{"formula": "B₈CaMg", "sg": "Pmn2₁", "xc": "WC", "remark": "doubtful: it includes the strain energy of another functional's geometry", "E_mix (ref. MgB₄ and CaB₄, both Pnma) [meV per atom]": 16.00}